{"formula": "Cu2CaO4", "sg": "I4_1/a", "case": "V_O", "xc": "HSE06", "remark": "further charges may be stable", "(2+/+) thermodynamic transition level above the valence band edge [eV]": 0.02, "(2+/+) thermodynamic transition level below the conduction band edge [eV]": 2.25, "(+/0) thermodynamic transition level above the valence band edge [eV]": 2.12, "donor ionization energy (+/0) [eV]": 0.15}
{"formula": "ferroelectric orthorhombic hafnium oxide", "case": "Sr_Hf-Al_Hf", "xc": "HSE06", "remark": "the host may rearrange around Al_Hf–Sr_Hf(0); the host may rearrange around Al_Hf–Sr_Hf(-1)", "acceptor ionization energy (0/-) [eV]": 0.80, "(0/-) thermodynamic transition level below the conduction band edge [eV]": 5.28}
{"formula": "HfZrO4", "sg": "Pc", "case": "Sc on Hf's site next to W on Hf's site, an ordered alloy", "xc": "HSE06", "remark": "some electrons of Sc_Hf–W_Hf(-4) may be the host's own; some electrons of Sc_Hf–W_Hf(-5) may be the host's own", "(4-/5-) thermodynamic transition level above the valence band edge [eV]": 5.50, "(4-/5-) thermodynamic transition level below the conduction band edge [eV]": 0.08}
{"formula": "RbZn2HP2O8", "sg": "P-1", "case": "In_Zn, site 2i at 0.31 0.39 0.89", "xc": "HSE06", "(+/-) thermodynamic transition level above the valence band edge [eV]": 4.15, "(+/-) thermodynamic transition level below the conduction band edge [eV]": 1.81}
{"formula": "wurtzite cadmium selenide", "sg": "P6_3mc", "case": "Br_Se", "xc": "HSE06", "(+/0) thermodynamic transition level above the valence band edge [eV]": 1.57, "donor ionization energy (+/0) [eV]": 0.02}
{"formula": "Ba3ZnNb2O9 (barium zinc niobate)", "sg": "P-3m1", "case": "Ba_Zn", "xc": "HSE06", "(2+/0) thermodynamic transition level above the valence band edge [eV]": 1.50, "(2+/0) thermodynamic transition level below the conduction band edge [eV]": 2.85}
{"formula": "CaMgSi2O6 (calcium magnesium metasilicate)", "sg": "C2/c", "case": "F_O, site 8f at 0.13 0.1 0.69", "xc": "r²SCAN with HSE06 band edges", "(+/-) thermodynamic transition level above the valence band edge [eV]": 5.05, "(+/-) thermodynamic transition level below the conduction band edge [eV]": 1.45}
{"formula": "BaGeSiS4", "sg": "P2_1/m", "case": "K_Ba", "xc": "HSE06", "remark": "further charges may be stable", "acceptor ionization energy (0/-) [eV]": 0.58, "(0/-) thermodynamic transition level below the conduction band edge [eV]": 2.81}
{"formula": "ScSbSe3", "sg": "P21/m", "case": "interstitial Sb", "xc": "HSE06", "remark": "further charges may be stable", "(3+/+) thermodynamic transition level above the valence band edge [eV]": 0.21, "(3+/+) thermodynamic transition level below the conduction band edge [eV]": 0.92, "(+/-) thermodynamic transition level above the valence band edge [eV]": 0.71, "(+/-) thermodynamic transition level below the conduction band edge [eV]": 0.43}
{"formula": "stannite CdCu2SiTe4", "sg": "I-42m", "case": "Cu_Cd", "xc": "DD-RSH-CAM", "acceptor ionization energy (0/-) [eV]": 0.04, "(0/-) thermodynamic transition level below the conduction band edge [eV]": 1.47}
{"formula": "wurtzite gallium nitride", "sg": "P6_3mc", "case": "H_i-F_i", "xc": "r2SCAN", "remark": "F_i–H_i(+2) can rearrange into a lower defect; F_i–H_i can rearrange into a lower defect", "(2+/+) thermodynamic transition level above the valence band edge [eV]": -0.70}
{"formula": "c-boron nitride", "case": "Mg_B-Be_B", "xc": "HSE06", "acceptor ionization energy (0/-) [eV]": 0.55, "(0/-) thermodynamic transition level below the conduction band edge [eV]": 5.24, "(-/2-) thermodynamic transition level above the valence band edge [eV]": 1.84, "(-/2-) thermodynamic transition level below the conduction band edge [eV]": 3.96}
{"formula": "reidite (ZrSiO4)", "sg": "I41/a", "case": "F on O's site", "xc": "HSE06", "remark": "further charges may be stable", "(+/0) thermodynamic transition level above the valence band edge [eV]": 5.21, "donor ionization energy (+/0) [eV]": 0.77}
{"formula": "chalcopyrite AgGaSe2", "sg": "I-42d", "case": "interstitial H", "xc": "HSE06", "remark": "further charges may be stable", "(+/-) thermodynamic transition level above the valence band edge [eV]": 1.36, "(+/-) thermodynamic transition level below the conduction band edge [eV]": 0.04}
{"formula": "Tb3WO9B", "sg": "P6_3", "case": "Ce_Tb", "xc": "r²SCAN with HSE06 band edges", "remark": "further charges may be stable; 4f levels left out", "(+/0) thermodynamic transition level above the valence band edge [eV]": 3.02, "donor ionization energy (+/0) [eV]": 1.85}
{"formula": "ordered Mg0.125Zn0.875Se", "sg": "F-43m", "case": "Li_Mg", "xc": "DD-RSH-CAM", "remark": "further charges may be stable", "(+/-) thermodynamic transition level above the valence band edge [eV]": 0.38, "(+/-) thermodynamic transition level below the conduction band edge [eV]": 2.78}
{"formula": "Ba3(PO4)2 (barium phosphate)", "sg": "R-3m", "case": "O_i", "xc": "HSE06", "(-/2-) thermodynamic transition level above the valence band edge [eV]": 3.80, "(-/2-) thermodynamic transition level below the conduction band edge [eV]": 3.20}
{"formula": "CsH5P2O6", "sg": "C2/c", "case": "V_H, site 8f at 0.19 0.43 0.4", "xc": "HSE06", "remark": "By its imaginary polar vibration the perfect crystal would distort at 0 K, and these numbers are for the undistorted form", "(+/-) thermodynamic transition level above the valence band edge [eV]": 1.97, "(+/-) thermodynamic transition level below the conduction band edge [eV]": 6.24}
{"formula": "Sc2CaS4", "sg": "Pnma", "case": "Zr_Sc, site 4c at 0.09 0.25 0.9", "xc": "r²SCAN with HSE06 band edges", "(+/0) thermodynamic transition level above the valence band edge [eV]": 1.99, "donor ionization energy (+/0) [eV]": 0.28}
{"formula": "Li2W2O7 (lithium ditungstate)", "sg": "P-1", "case": "F_O, site 2i at 0.08 0.71 0.87", "xc": "r²SCAN with HSE06 band edges", "(+/0) thermodynamic transition level above the valence band edge [eV]": 3.74, "donor ionization energy (+/0) [eV]": 1.37}
{"formula": "ScSe2", "sg": "C2/m", "case": "H_i", "xc": "r²SCAN with HSE06 band edges", "(+/0) thermodynamic transition level above the valence band edge [eV]": 0.88, "donor ionization energy (+/0) [eV]": 0.02}
{"formula": "GaCd2AgS4", "sg": "I-42m", "case": "V_S", "xc": "r²SCAN with HSE06 band edges", "(2+/0) thermodynamic transition level above the valence band edge [eV]": 0.93, "(2+/0) thermodynamic transition level below the conduction band edge [eV]": 1.17}
{"formula": "clinopyroxene zinc metasilicate", "sg": "C2/c", "case": "Si_Zn, site 4e at 0 0.77 0.25", "xc": "HSE06", "remark": "further charges may be stable", "(2+/0) thermodynamic transition level above the valence band edge [eV]": 4.73, "(2+/0) thermodynamic transition level below the conduction band edge [eV]": 0.81}
{"formula": "CuErS2", "sg": "Pnma", "case": "F_S, site 4c at 0.3 0.25 0.26", "xc": "HSE06", "remark": "4f levels left out", "(+/-) thermodynamic transition level above the valence band edge [eV]": 2.36, "(+/-) thermodynamic transition level below the conduction band edge [eV]": 0.30}
{"formula": "TiAl4O8", "sg": "C2/m", "case": "O_i", "xc": "HSE06", "(2+/+) thermodynamic transition level above the valence band edge [eV]": 0.95, "(2+/+) thermodynamic transition level below the conduction band edge [eV]": 3.22, "(+/0) thermodynamic transition level above the valence band edge [eV]": 1.46, "donor ionization energy (+/0) [eV]": 2.71, "(0/2-) thermodynamic transition level above the valence band edge [eV]": 2.48, "(0/2-) thermodynamic transition level below the conduction band edge [eV]": 1.70}
{"formula": "tetragonal BaTiO3", "sg": "P4mm", "case": "Cu on Ti's site", "xc": "r²SCAN with HSE06 band edges", "remark": "further charges may be stable; By its imaginary polar vibration the perfect crystal would distort at 0 K, and these numbers are for the undistorted form", "(-/2-) thermodynamic transition level above the valence band edge [eV]": 1.18, "(-/2-) thermodynamic transition level below the conduction band edge [eV]": 2.14, "(2-/3-) thermodynamic transition level above the valence band edge [eV]": 2.59, "(2-/3-) thermodynamic transition level below the conduction band edge [eV]": 0.72}
{"formula": "PdB2O4", "sg": "I-42d", "case": "H_i", "xc": "HSE06", "(+/0) thermodynamic transition level above the valence band edge [eV]": 2.24, "donor ionization energy (+/0) [eV]": 0.69}
{"formula": "α-alumina", "case": "O_i-Y_Al", "xc": "r2SCAN", "(2+/+) thermodynamic transition level above the valence band edge [eV]": -0.37, "(+/0) thermodynamic transition level above the valence band edge [eV]": 0.60}
{"formula": "yavapaiite-type BaGeP2O8", "sg": "C2/m", "case": "Ba_i", "xc": "HSE06", "remark": "further charges may be stable", "(2+/0) thermodynamic transition level above the valence band edge [eV]": 4.10, "(2+/0) thermodynamic transition level below the conduction band edge [eV]": 2.44}
{"formula": "Ca2HfO4", "sg": "Pbam", "case": "N on O's site, site 4g at 0.23 0.04 0", "xc": "r²SCAN with HSE06 band edges", "acceptor ionization energy (0/-) [eV]": 2.01, "(0/-) thermodynamic transition level below the conduction band edge [eV]": 3.46}
{"formula": "K4GeSe4", "sg": "P-43n", "case": "Al_Ge, site 6c at 0.25 0.5 0", "xc": "HSE06", "(+/0) thermodynamic transition level above the valence band edge [eV]": 0.78, "donor ionization energy (+/0) [eV]": 2.45, "acceptor ionization energy (0/-) [eV]": 1.02, "(0/-) thermodynamic transition level below the conduction band edge [eV]": 2.21}
{"formula": "Tl2GeSe3", "sg": "P-1", "case": "Se_Tl, site 2i at 0.11 0.44 0.33", "xc": "HSE06", "(+/-) thermodynamic transition level above the valence band edge [eV]": 0.81, "(+/-) thermodynamic transition level below the conduction band edge [eV]": 0.78}